compound & space group & system & functional & result \\
\hline
tetragonal MgPt5Sn intermetallic & #123 & - & LAK & reflectance at 589 nm 60.81 %; refractive index at 589 nm 3.208; extinction coefficient at 589 nm 3.878; refractive index at 193 nm 1.372; extinction coefficient at 193 nm 1.715 \\
triclinic C26H17F2NO4 & #2 & under an applied pressure of 2 GPa & rVV10 & theoretical smallest direct gap 2.671 eV \\